First-principles data

Y₄Pt₃Sn [Pmm2] by r²SCAN → Y 4d orbital occupancy per atom 2.0, occupied Y 4d band center relative to the Fermi level -2.48 eV, Pt 5d orbital occupancy per atom 9.0, occupied Pt 5d band center relative to the Fermi level -3.39 eV, Sn 5s orbital occupancy per atom 1.3, occupied Sn 5s band center relative to the Fermi level -7.76 eV
RuB [I4₁md] by r²SCAN → Ru 4d orbital occupancy per atom 7.1, occupied Ru 4d band center relative to the Fermi level -3.48 eV, B 2p orbital occupancy per atom 2.2, occupied B 2p band center relative to the Fermi level -4.18 eV
KVTeO6 [P-31c] by r²SCAN → K 3p orbital occupancy per atom 6.0, barycentre of the filled part of the K 3p band referenced to the valence band edge Ev -10.10 eV, V 3d orbital occupancy per atom 2.8, barycentre of the filled part of the V 3d band referenced to the valence band edge Ev -2.99 eV, Te 5s orbital occupancy per atom 0.7, barycentre of the filled part of the Te 5s band referenced to the valence band edge Ev -8.57 eV
Sr2NiIrGe2 [Ibam] by r2SCAN+rVV10 → Ge 4p orbital occupancy per atom 3.3, occupied Ge 4p band center relative to the Fermi level -3.16 eV
HfPd₁₂Sn₃ [P4/mmm] by r²SCAN → Sn 5p orbital occupancy per atom 2.4, occupied Sn 5p band center relative to the Fermi level -4.40 eV
SrMg₄In [Pmma] by r²SCAN → In 5s orbital occupancy per atom 1.7, occupied In 5s band center relative to the Fermi level -5.92 eV, In 5p orbital occupancy per atom 4.0, occupied In 5p band center relative to the Fermi level -2.26 eV
Rb2Pt3Te4 [Fmmm] by r2SCAN+rVV10 → Te 5p orbital occupancy per atom 4.4, barycentre of the filled part of the Te 5p band referenced to the valence band edge Ev -3.25 eV
Zr₂IrCu [Pmc2₁] by r²SCAN → Zr 4d orbital occupancy per atom 3.1, occupied Zr 4d band center relative to the Fermi level -2.42 eV, Ir 5d orbital occupancy per atom 8.0, occupied Ir 5d band center relative to the Fermi level -3.26 eV, Cu 3d orbital occupancy per atom 9.6, occupied Cu 3d band center relative to the Fermi level -3.54 eV